Simulation summary

The (Ag_Zn–Al_Zn) defect complex in ZnO (charge +1, spin 1/2, about C1 symmetry, nucleus: Zn with 4 O at 1.96 to 1.99 Å, 3.36 Å from the atom with the most spin) was studied in HSE, where its zinc-67 nuclear quadrupole coupling constant (NQCC) equals 7.90 MHz, its EFG asymmetry parameter η equals 0.35, its atomic spin population (Voronoi partitioning) equals 0.003 electrons, its site-projected net spin of s character (PAW sphere) equals -0.002 electrons, its spin-up minus spin-down p occupation in the atom's PAW sphere equals -0.001 electrons and its d-projected spin magnetization within the atom's PAW sphere equals 0.006 electrons.

The (Zn_Al–Cu_i) defect complex in α-Al2O3 (charge +1, spin 1/2, about C1 symmetry, nucleus: Zn with 6 O at 1.93 to 2.13 Å and 1 Cu at 2.18 Å, part of the defect, 2.18 Å from the atom with the most spin) was studied in DD-PBE0 on HSE06 geometries, where its zinc-67 nuclear quadrupole coupling constant (NQCC) equals -2.09 MHz and its atomic spin population (Voronoi partitioning) equals -0.004 electrons.